First-principles data

r²SCAN+rVV10 gives a film of CaS(100) on Sr2NI(0001) an interface separation energy of 0.205 J m⁻², a d_min (film–substrate) of 3.33 Å and an interface dipole of 0.217 eV. r²SCAN with HSE06 band edges predicts that AlP(001) contacted by Li (remark: this method failed a lab check: a barrier's change between two contacts on one III–V crystal; this method failed a lab check: a barrier's change between two nitrides or other such compounds on Si or Ge) has an n-SBH of 0.00326 eV and a p-SBH of 2.25 eV. r²SCAN+rVV10 gives a film of cubic ZnS(111)B on ZrS2(0001), coincidence cell 2 an interface separation energy of 0.501 J m⁻², a d_min (film–substrate) of 2.30 Å and an interface dipole of 0.0404 eV. r²SCAN+rVV10 with HSE06 band edges predicts that InP(100) with a MgO(100) overlayer has a VBO (MgO relative to InP) of -2.34 eV and a CBO (MgO relative to InP) of 2.97 eV. r²SCAN+rVV10 predicts that a film of Ba3SiO5(110) on AlGaN2(100) [wurtzite (11-20)] has an interface separation energy of 2.00 J m⁻², a d_min (film–substrate) of 1.80 Å and an interface dipole of -2.90 eV. r²SCAN+rVV10 gives a film of MoP(0001) on ZnO(0001)A (remark: this method failed a lab check: work of separation) an interface separation energy of 3.37 J m⁻². DFT (r2SCAN) predicts that Ti2Ir5Ga (P4/mmm, #123) has a density ρ of 16.35 g/cm^3, an energy relative to the most stable decomposition products of 58 meV/atom, an E_coh per atom of 6.75 eV per atom and a N(EF) of 0.57 per eV per atom. DFT (r2SCAN) predicts that Mo2Ni3P (P6_3/mmc, #194) has a formation enthalpy of -0.32 eV per atom. r²SCAN+rVV10 predicts that R-3m Ca2PI(10-14) on Im-3 IrSb3(110) has a d_min (film–substrate) of 2.24 Å. r²SCAN+rVV10 gives a film of TbHg(110) on Ba3P4(100) a d_min (film–substrate) of 2.59 Å and an interface dipole of 0.435 eV. r²SCAN+rVV10 with HSE06 band edges gives AlInN2(100) [wurtzite (11-20)] with a RbF(100) overlayer a VBO (RbF relative to AlInN2) of -6.30 eV and a CBO (RbF relative to AlInN2) of -1.07 eV. r²SCAN+rVV10 predicts that Pnnm RuAs2(010) on I-42d AgInS2(103) has an interface separation energy of 0.978 J m⁻², a d_min (film–substrate) of 2.18 Å and an interface dipole of -1.29 eV. r²SCAN+rVV10 gives a film of NaBr(100) on CsCl(100) an interface separation energy of 0.285 J m⁻², a d_min (film–substrate) of 2.65 Å and an interface dipole of -0.269 eV. DFT (LDA) predicts that the TmNi2RuBe2 (221) surface (Cmmm, #65) (no spin) has a surface energy γ of 2.51 J m⁻². HSE06 with spin–orbit coupling predicts that the In0.875Ga0.125As–In0.0625Al0.9375As0.5625Sb0.4375 heterointerface grown on GaSb(001) has a CBO (In0.0625Al0.9375As0.5625Sb0.4375 relative to In0.875Ga0.125As) of 1.08 eV, a VBO (In0.875Ga0.125As relative to In0.0625Al0.9375As0.5625Sb0.4375) of -0.0122 eV, a calculated Eg(In0.875Ga0.125As) of 0.218 eV and a calculated Eg(In0.0625Al0.9375As0.5625Sb0.4375) of 1.28 eV. r²SCAN+rVV10 with HSE06 band edges gives CaWO4(001) with a CaF2(110) overlayer, coincidence cell 3 a VBO (CaF2 relative to CaWO4) of -1.53 eV and a CBO (CaF2 relative to CaWO4) of 2.38 eV. r²SCAN+rVV10 predicts that a film of ZnTe(111)B on Sb2Te3(0001) has an interface separation energy of 0.374 J m⁻², a d_min (film–substrate) of 2.70 Å and an interface dipole of 1.36 eV. r²SCAN+rVV10 with HSE06 band edges predicts that BaMg2As2(0001) with a CaF2(111) overlayer has a VBO (CaF2 relative to BaMg2As2) of -5.86 eV and a CBO (CaF2 relative to BaMg2As2) of 2.06 eV. r²SCAN+rVV10 with HSE06 band edges gives Sr2SnS4(100) with a SrCl2(110) overlayer, coincidence cell 2 a VBO (SrCl2 relative to Sr2SnS4) of -2.23 eV and a CBO (SrCl2 relative to Sr2SnS4) of 0.833 eV. r²SCAN+rVV10 predicts that a film of MgO(100) on rhombohedral GeTe(11-20), coincidence cell 2 has an interface separation energy of 0.339 J m⁻², a d_min (film–substrate) of 3.28 Å and an interface dipole of -0.319 eV. r²SCAN+rVV10 gives a film of In(101) on Cu3TaSe4(110) a d_min (film–substrate) of 2.65 Å and an interface dipole of 0.149 eV. r²SCAN+rVV10 gives Pnma CaZrO3(010) on F-43m SiGe(110), fit 2 an interface separation energy of 1.42 J m⁻², a d_min (film–substrate) of 1.70 Å and an interface dipole of -1.75 eV. HSE06 with spin–orbit coupling predicts that Zn0.375Cd0.625Se/Zn0.375Mg0.625Se on Zn0.625Cd0.375Se(001) has a CBO (Zn0.375Mg0.625Se relative to Zn0.375Cd0.625Se) of 0.801 eV, a VBO (Zn0.375Cd0.625Se relative to Zn0.375Mg0.625Se) of 0.569 eV, a calculated Eg(Zn0.375Cd0.625Se) of 1.60 eV and a calculated Eg(Zn0.375Mg0.625Se) of 2.97 eV. r²SCAN+rVV10 gives a film of trigonal SiO2(10-10) on cubic ZnS(110) a d_min (film–substrate) of 1.83 Å.